Relaxed structures from a DFT study of Ge on In's site at the P core of the 30° Shockley partial in InP (F-43m)

They can include metastable forms and reference structures, such as a clean host or a free molecule. Learned potentials proposed many of the starting structures, and made any amorphous part.

The defect in the dipole's cell (GeIn287P288, charge +1), relaxed in r2SCAN:
576
Lattice="22.3452 -20.4671 0.9988 21.172 20.4671 -0.9253 0 0 16.707" pbc="T T T"
P 13.01 9.78 -0.404
In 27.552 7.22 -0.256
P 27.517 9.778 -0.256
In 15.437 10.629 -0.273
In 29.912 10.647 -0.341
P 17.875 6.34 -0.222
P 25.144 6.375 -0.195
In 20.301 7.205 -0.19
P 20.277 9.763 -0.205
In 22.692 10.619 -0.202
P 15.468 13.188 -0.248
P 22.698 13.178 -0.162
In 17.892 14.041 -0.17
In 25.104 14.032 -0.198
In 17.986 3.787 -0.142
In 25.225 3.82 -0.135
P 17.968 16.598 -0.076
P 25.136 16.589 -0.114
In 20.39 17.469 -0.055
Ge 15.795 0.424 0.03
In 22.951 0.417 0.023
P 13.626 -0.424 0.127
In 27.998 -2.979 0.235
In 13.58 -3.035 0.292
P 30.529 -7.227 0.392
P 32.976 -3.743 0.368
In 11.187 -6.558 0.483
In 32.951 -6.323 0.484
P 11.25 -4.032 0.489
P 8.747 -7.273 0.62
In 6.352 -3.01 0.738
In 35.418 -2.928 0.85
P 6.432 -0.445 0.866
In 4.087 0.467 0.992
P 42.968 -0.44 1.101
In 40.571 0.424 1.168
P 4.415 3.004 1.247
P 35.62 -0.396 1.281
In 6.861 3.837 1.306
P 6.923 6.392 1.421
In 35.927 3.884 1.519
P 10.025 -0.636 1.624
P 35.969 6.437 1.559
In 9.357 7.212 1.619
P 11.892 2.929 1.714
P 33.521 3.125 1.69
P 14.26 6.343 1.75
In 31.146 7.285 1.702
P 31.13 9.833 1.731
In 11.797 10.67 1.665
P 28.762 6.385 1.827
P 16.655 9.776 1.824
In 26.313 10.627 1.838
In 14.307 3.786 1.863
In 28.828 3.824 1.888
P 21.524 6.378 1.906
In 16.674 7.221 1.855
In 23.939 7.225 1.893
P 23.904 9.78 1.883
In 19.075 10.629 1.881
P 19.093 13.186 1.92
P 26.308 13.184 1.875
In 21.507 14.043 1.936
P 31.261 -0.456 1.978
P 16.86 -0.358 2.031
P 19.195 2.984 1.972
P 26.426 2.968 1.958
In 21.615 3.829 1.974
P 21.57 16.601 2.029
In 23.98 17.468 2
P 24.169 -0.443 2.111
In 19.328 0.444 2.091
In 26.574 0.415 2.072
In 12.272 0.437 2.155
P 19.532 -17.483 2.299
In 21.937 -16.618 2.251
P 22.005 -14.058 2.337
In 24.42 -13.209 2.342
In 21.997 -6.395 2.34
P 21.93 -3.838 2.266
In 17.08 -2.968 2.259
In 24.346 -2.994 2.271
In 33.507 0.658 2.333
In 17.199 -13.195 2.398
P 17.201 -10.638 2.427
P 24.444 -10.65 2.373
In 19.608 -9.794 2.378
In 26.865 -9.806 2.418
P 19.583 -7.233 2.361
P 26.855 -7.247 2.386
In 14.751 -6.413 2.449
P 14.704 -3.844 2.415
P 29.231 -3.838 2.357
In 31.653 -2.952 2.394
In 29.278 -6.395 2.461
In 9.973 -3.104 2.476
P 31.728 -10.683 2.562
In 12.374 -9.822 2.566
P 12.356 -7.266 2.609
P 34.165 -7.223 2.6
In 7.536 -6.435 2.716
In 36.6 -6.4 2.828
P 7.57 -3.881 2.775
In 7.846 0.433 2.804
P 36.66 -3.842 2.92
In 39.107 -3.009 3.018
P 2.989 -0.438 3.095
P 39.373 -0.46 3.238
In 0.595 0.436 3.159
In 36.981 0.373 3.351
P 8.142 2.932 3.377
P 37.1 2.958 3.572
In 10.59 3.733 3.75
P 10.588 6.311 3.726
In 34.773 7.266 3.664
In 32.38 3.984 3.806
P 32.344 6.514 3.795
In 13.011 7.195 3.826
P 13.013 9.77 3.767
In 29.924 10.654 3.832
In 27.556 7.234 3.917
P 27.523 9.791 3.918
In 15.434 10.634 3.902
P 15.458 13.196 3.928
P 15.536 2.982 3.988
P 30.034 2.966 3.964
In 17.965 3.831 4.044
In 25.221 3.821 4.04
P 17.893 6.38 3.957
P 25.15 6.377 3.979
In 20.315 7.228 3.991
P 20.289 9.782 3.971
In 22.704 10.635 3.976
P 22.717 13.194 4.013
In 17.882 14.041 4.01
In 25.126 14.051 3.978
In 30.12 0.385 4.106
P 22.815 2.97 4.069
P 17.947 16.598 4.113
P 25.195 16.614 4.06
In 20.367 17.465 4.126
P 27.726 -0.452 4.198
P 20.536 -0.433 4.181
In 15.636 0.446 4.21
In 22.949 0.418 4.176
P 23.135 -17.472 4.337
In 25.553 -16.611 4.342
In 20.713 -2.985 4.34
In 18.318 -16.629 4.397
P 25.629 -14.054 4.435
In 20.795 -13.207 4.431
P 23.206 -7.241 4.438
In 18.368 -6.375 4.439
P 18.298 -3.805 4.355
P 25.561 -3.846 4.38
In 27.983 -2.994 4.42
P 13.22 -0.437 4.371
P 18.389 -14.065 4.474
In 28.052 -13.206 4.502
P 20.811 -10.645 4.465
P 28.091 -10.645 4.518
In 16.001 -9.801 4.526
In 23.226 -9.8 4.458
P 15.974 -7.244 4.519
In 25.627 -6.402 4.463
P 32.991 -3.732 4.543
In 13.469 -2.991 4.485
P 13.601 -10.655 4.621
In 30.518 -9.793 4.63
P 30.533 -7.222 4.569
In 11.111 -6.365 4.673
In 32.955 -6.314 4.659
P 11.056 -3.77 4.689
P 8.731 -7.258 4.796
In 6.437 -2.998 4.905
In 35.459 -2.97 5.021
P 6.749 -0.438 4.993
In 4.299 0.428 5.134
In 33.592 0.651 5.132
P 42.89 -0.442 5.288
In 40.497 0.428 5.371
P 4.45 2.983 5.412
P 35.841 -0.472 5.484
In 6.884 3.82 5.464
P 6.936 6.381 5.583
In 35.953 3.893 5.678
P 35.977 6.443 5.741
In 9.366 7.21 5.785
In 11.8 10.668 5.835
P 11.842 2.889 5.925
P 33.565 3.103 5.863
P 14.234 6.361 5.949
In 31.138 7.293 5.901
P 31.126 9.838 5.912
In 14.269 3.803 6.049
In 28.814 3.827 6.031
P 28.755 6.388 6
In 16.661 7.223 6.032
P 16.652 9.779 5.999
In 26.311 10.619 6.016
P 19.194 2.979 6.136
P 26.415 2.968 6.132
In 21.608 3.826 6.149
P 21.529 6.378 6.082
In 23.942 7.222 6.068
P 23.903 9.777 6.06
In 19.074 10.629 6.057
P 19.097 13.186 6.092
P 26.298 13.174 6.059
In 21.511 14.045 6.107
P 31.466 -0.384 6.182
P 21.577 16.603 6.193
In 23.985 17.479 6.157
P 16.958 -0.43 6.252
P 24.124 -0.444 6.293
In 19.356 0.431 6.266
In 26.523 0.413 6.268
In 21.923 -16.613 6.43
P 21.913 -3.832 6.445
In 17.094 -2.983 6.45
In 24.33 -2.993 6.45
P 19.515 -17.48 6.476
P 21.999 -14.053 6.515
In 24.413 -13.197 6.52
P 19.571 -7.219 6.536
In 21.988 -6.39 6.519
P 14.708 -3.859 6.536
P 29.257 -3.815 6.531
In 17.206 -13.19 6.575
P 17.202 -10.633 6.612
P 24.445 -10.639 6.55
In 19.606 -9.782 6.554
In 26.868 -9.795 6.598
P 26.864 -7.234 6.564
In 14.753 -6.418 6.606
In 29.29 -6.377 6.637
In 31.682 -2.909 6.57
In 12.095 0.409 6.571
P 31.732 -10.685 6.734
In 12.373 -9.831 6.702
P 12.357 -7.28 6.698
P 34.165 -7.225 6.775
In 7.525 -6.454 6.906
In 9.922 -3.104 6.917
In 36.598 -6.403 7.017
P 7.526 -3.905 6.997
P 36.649 -3.847 7.127
In 39.088 -2.994 7.207
P 3.011 -0.426 7.188
In 7.68 0.449 7.229
In 0.613 0.437 7.277
P 39.315 -0.442 7.461
In 36.922 0.452 7.605
P 8.091 2.967 7.58
P 9.931 -0.63 7.741
P 37.101 3.008 7.762
In 34.76 7.276 7.841
In 10.555 3.751 7.938
P 10.577 6.326 7.908
P 13.009 9.79 7.95
In 32.364 3.898 7.954
P 32.351 6.454 7.962
In 12.996 7.222 8.013
In 29.906 10.638 8.013
P 15.559 2.976 8.149
P 29.996 2.997 8.129
P 17.898 6.392 8.13
In 27.55 7.215 8.098
P 20.286 9.784 8.148
P 27.512 9.772 8.097
In 15.438 10.634 8.081
P 15.469 13.193 8.106
In 30.168 0.449 8.21
P 22.811 2.967 8.247
In 17.971 3.845 8.203
In 25.219 3.818 8.22
P 25.142 6.372 8.159
In 20.318 7.232 8.164
In 22.7 10.63 8.152
P 22.7 13.185 8.192
In 17.893 14.044 8.183
In 25.105 14.035 8.156
P 25.13 16.591 8.24
P 27.767 -0.435 8.343
P 17.968 16.601 8.277
In 20.391 17.471 8.299
P 20.52 -0.429 8.394
In 15.854 0.444 8.386
In 22.931 0.414 8.377
P 23.141 -17.473 8.502
In 25.561 -16.612 8.499
In 20.696 -2.982 8.524
P 13.522 -0.484 8.491
In 18.331 -16.618 8.583
P 25.634 -14.055 8.599
In 20.797 -13.196 8.611
P 20.812 -10.633 8.641
In 23.228 -9.793 8.636
P 23.208 -7.233 8.613
In 18.357 -6.384 8.628
In 25.629 -6.392 8.638
P 18.285 -3.822 8.558
P 25.567 -3.834 8.552
In 13.541 -3.041 8.645
In 27.991 -2.979 8.588
P 18.393 -14.056 8.654
In 28.061 -13.219 8.667
P 28.094 -10.655 8.691
In 15.982 -9.798 8.705
P 15.953 -7.238 8.7
P 30.531 -7.228 8.745
P 32.978 -3.746 8.722
P 13.573 -10.632 8.799
In 30.52 -9.8 8.804
In 11.172 -6.575 8.837
In 32.953 -6.327 8.837
P 11.223 -4.057 8.845
P 8.734 -7.286 8.973
In 6.344 -3.007 9.092
In 35.419 -2.929 9.203
P 6.396 -0.443 9.225
In 4.061 0.47 9.348
P 42.969 -0.438 9.455
In 40.572 0.424 9.522
P 35.622 -0.397 9.634
P 4.408 3.005 9.6
In 6.856 3.837 9.658
P 6.923 6.392 9.775
In 35.927 3.884 9.873
P 35.969 6.437 9.912
P 9.975 -0.64 9.983
P 33.522 3.125 10.044
In 9.359 7.211 9.97
In 11.8 10.667 10.024
P 11.893 2.923 10.068
P 14.248 6.384 10.121
In 31.145 7.281 10.057
P 31.128 9.829 10.085
In 14.298 3.832 10.195
In 28.825 3.821 10.242
P 28.76 6.382 10.182
In 16.672 7.234 10.206
In 23.939 7.223 10.248
P 16.656 9.788 10.18
P 23.904 9.779 10.237
In 19.077 10.636 10.236
In 26.312 10.624 10.193
P 26.304 13.181 10.229
P 31.26 -0.456 10.329
P 19.184 2.978 10.309
P 26.423 2.967 10.312
In 21.6 3.826 10.323
P 21.526 6.378 10.258
P 19.094 13.192 10.275
In 21.509 14.046 10.29
In 26.56 0.413 10.428
P 21.57 16.603 10.384
In 23.979 17.47 10.356
P 24.151 -0.44 10.471
In 12.238 0.414 10.486
In 19.338 0.432 10.491
In 21.936 -16.616 10.604
P 21.916 -3.83 10.62
In 24.335 -2.99 10.625
P 16.934 -0.422 10.566
P 19.532 -17.482 10.652
P 22.005 -14.056 10.688
In 24.42 -13.208 10.694
P 24.444 -10.649 10.724
In 19.604 -9.781 10.734
P 19.572 -7.218 10.72
P 26.854 -7.246 10.736
In 21.989 -6.388 10.695
P 29.229 -3.838 10.708
In 17.093 -2.977 10.653
In 31.652 -2.954 10.745
In 33.507 0.657 10.684
In 17.199 -13.193 10.752
P 17.2 -10.636 10.781
In 26.865 -9.805 10.769
In 14.747 -6.412 10.799
In 29.278 -6.395 10.812
P 14.706 -3.852 10.757
In 9.957 -3.107 10.824
P 31.73 -10.684 10.916
In 12.372 -9.827 10.92
P 12.354 -7.274 10.96
P 34.167 -7.225 10.957
In 7.53 -6.439 11.069
P 7.558 -3.887 11.129
In 36.601 -6.4 11.184
In 7.824 0.429 11.155
P 36.661 -3.842 11.274
In 39.108 -3.009 11.373
P 2.982 -0.438 11.458
In 0.591 0.437 11.517
P 39.375 -0.46 11.593
In 36.982 0.372 11.705
P 8.133 2.929 11.73
P 37.1 2.958 11.925
In 34.773 7.266 12.018
In 10.581 3.735 12.083
P 10.586 6.312 12.084
P 32.344 6.513 12.149
P 13.012 9.77 12.135
In 32.38 3.984 12.159
In 13.008 7.195 12.2
In 29.923 10.652 12.184
P 15.534 2.974 12.324
P 30.034 2.965 12.317
P 17.891 6.378 12.307
P 25.148 6.376 12.334
In 20.313 7.226 12.34
In 27.555 7.233 12.271
P 20.288 9.781 12.325
P 27.522 9.79 12.273
In 15.434 10.633 12.26
In 22.703 10.634 12.329
P 15.457 13.195 12.286
In 25.126 14.051 12.332
P 22.811 2.968 12.418
In 17.961 3.828 12.377
In 25.218 3.82 12.392
P 22.717 13.193 12.368
In 17.882 14.04 12.366
P 25.196 16.614 12.415
P 27.727 -0.453 12.548
In 30.12 0.385 12.457
P 17.947 16.598 12.468
In 20.367 17.464 12.482
P 20.534 -0.433 12.588
In 15.632 0.441 12.613
In 22.948 0.418 12.554
P 23.132 -17.472 12.69
In 25.551 -16.61 12.695
P 25.561 -3.846 12.729
In 20.714 -2.985 12.706
P 13.214 -0.446 12.715
In 18.318 -16.63 12.75
P 18.389 -14.065 12.827
P 25.629 -14.053 12.788
In 20.795 -13.207 12.783
P 20.81 -10.644 12.815
In 23.226 -9.8 12.81
P 23.206 -7.241 12.788
In 18.366 -6.372 12.814
In 25.627 -6.402 12.815
P 18.297 -3.802 12.756
In 13.467 -3 12.816
In 27.983 -2.995 12.772
In 28.051 -13.205 12.854
P 28.091 -10.644 12.87
In 16 -9.801 12.88
P 15.972 -7.245 12.872
P 30.533 -7.222 12.921
P 32.991 -3.732 12.895
P 13.601 -10.656 12.976
In 30.518 -9.793 12.983
In 11.11 -6.37 13.02
In 32.955 -6.314 13.013
P 11.056 -3.775 13.033
P 8.73 -7.26 13.149
In 6.437 -2.999 13.261
In 35.459 -2.971 13.374
P 6.753 -0.44 13.354
In 4.302 0.428 13.493
In 33.593 0.65 13.483
P 42.89 -0.443 13.648
In 40.497 0.427 13.727
P 35.841 -0.473 13.837
P 4.448 2.983 13.766
In 6.882 3.821 13.814
P 6.932 6.381 13.938
In 35.953 3.892 14.031
P 35.977 6.443 14.095
In 9.36 7.212 14.139
P 33.565 3.102 14.216
In 11.797 10.671 14.195
P 11.834 2.894 14.275
P 14.243 6.32 14.322
In 31.139 7.295 14.255
P 31.126 9.84 14.266
In 14.269 3.752 14.385
In 28.816 3.829 14.384
P 21.524 6.374 14.434
P 28.756 6.389 14.354
In 16.661 7.207 14.385
In 23.939 7.221 14.422
P 16.65 9.766 14.355
P 23.902 9.776 14.414
In 19.072 10.622 14.411
In 26.311 10.62 14.37
P 19.096 13.18 14.447
P 26.302 13.176 14.413
P 31.467 -0.384 14.533
P 19.193 2.978 14.478
P 26.417 2.968 14.484
In 21.613 3.824 14.499
In 21.51 14.042 14.461
P 21.578 16.601 14.548
In 23.987 17.477 14.512
In 26.537 0.415 14.623
P 24.142 -0.448 14.652
In 19.34 0.442 14.665
P 19.515 -17.48 14.83
In 21.923 -16.614 14.784
P 21.925 -3.841 14.8
In 17.081 -2.981 14.846
In 24.341 -2.997 14.805
P 16.875 -0.378 14.787
P 21.999 -14.055 14.867
In 17.206 -13.191 14.929
In 24.413 -13.199 14.873
P 24.445 -10.64 14.901
In 19.609 -9.792 14.909
In 26.868 -9.796 14.95
P 19.579 -7.231 14.895
P 26.865 -7.235 14.914
In 21.995 -6.397 14.875
P 14.702 -3.86 14.88
P 29.258 -3.815 14.882
In 31.683 -2.908 14.922
In 12.123 0.423 14.896
P 17.202 -10.634 14.965
P 12.357 -7.277 15.05
In 14.754 -6.424 14.958
In 29.291 -6.377 14.989
P 31.729 -10.684 15.089
In 12.373 -9.83 15.056
P 34.163 -7.223 15.131
In 7.53 -6.451 15.259
In 9.937 -3.106 15.261
In 36.596 -6.403 15.373
P 7.538 -3.901 15.351
P 36.648 -3.847 15.481
P 3.019 -0.428 15.547
In 39.087 -2.994 15.562
In 0.618 0.436 15.635
In 7.718 0.449 15.576
P 39.314 -0.442 15.816
P 8.096 2.969 15.932
In 36.92 0.452 15.959
P 9.989 -0.628 16.089
P 37.1 3.007 16.116
In 34.76 7.277 16.195
In 10.553 3.759 16.291
In 32.366 3.9 16.307
P 10.575 6.329 16.261
P 32.352 6.455 16.315
In 12.998 7.211 16.368
P 15.577 2.795 16.528
P 29.998 2.999 16.482
In 30.176 0.451 16.563
P 22.814 2.968 16.6
P 20.542 -0.44 16.746
P 27.778 -0.435 16.696
P 23.142 -17.474 16.856
In 18.331 -16.62 16.937
In 25.562 -16.614 16.854
P 18.304 -3.835 16.913
P 25.576 -3.838 16.906
In 20.716 -2.993 16.878
P 18.393 -14.058 17.008
P 25.632 -14.057 16.954
In 20.798 -13.203 16.964
In 28.058 -13.219 17.021
P 28.091 -10.655 17.045
P 20.816 -10.642 16.994
In 23.231 -9.799 16.99
P 23.215 -7.24 16.966
In 18.363 -6.402 16.984
In 25.635 -6.395 16.991
In 15.983 -9.8 17.059
P 15.953 -7.238 17.054
P 13.573 -10.63 17.154
In 30.516 -9.799 17.158
